DFT results

Crystal & Symmetry & System & Functional & Result & expt. \\
\hline
VTcCl6 & P-31c & element: V & r2SCAN+U+V (U and V by linear response) & largest moment of an atom by r2SCAN+U+V 2.50 μB & - \\
zinc aluminum selenide & I-4 & - & r2SCAN+rVV10 & density 4.35 g/cm³; energy above competing phases -32 meV/atom; cohesive energy 3.83 eV/atom & density 4.37 g/cm³ (direct experimental density, not x-ray) \\
divanadium pentoxide & I4_1 & - & r²SCAN & density 1.85 g/cm³; cohesive energy 5.78 eV/atom & V2O5 (Pmmn): density 3.4 g/cm³ (given as relative density); V2O5 (orthorhombic, Pmmn): cohesive energy 3802 kJ/mol (atomization energy at 0 K) \\
LiFe2F6 & C2 & - & r2SCAN+U & calculated least direct gap 2.66 eV & - \\